Calculated properties

compound; space group; case; expt.; functional; result
orthorhombic W2MoSi6; Fmmm, orthorhombic; Nb incorporated on the W sublattice, 1 in 6; -; r²SCAN; substitution energy -0.31 eV
silicon-XII; -; under -1% of biaxial strain in the (0001) plane; -; GFN1-xTB (tight binding); calculated gap between filled and empty levels 0.000 eV
cubic aluminum nitride; F-43m, cubic; -; "a = 4.38 Å (zincblende, 298 K); AlN (wurtzite, P63mc): density = 3.26 g/cm³ (300 K)"; GGA-PBE; "lattice constant a 4.403 Å; density 3.189 g/cm³; mean distance to the nearest neighbour 1.907 Å; shortest distance between two atoms 1.907 Å"
monoclinic Ti2GeSi3; C2, monoclinic; (100) surface plane, 6.3 Å film; -; LDA; work function 4.47 eV
paratellurite (tellurium dioxide); -; (001) surface plane, 5.6 Å film; -; GGA-PBEsol; electron affinity 4.80 eV
NiB; Cmcm; (001) surface, 8.9 Å film; -; GGA-PBE; work function 5.17 eV
tetragonal CaNiZnP2; I-4m2, tetragonal; (100) surface plane, 5.8 Å film; -; PET-OMat-S (machine-learned potential); surface energy 0.75 J/m2
tetragonal GaAlP2; P-4m2, tetragonal; (100) surface plane, 17.5 Å film; -; GGA-PBEsol; ionization energy 5.51 eV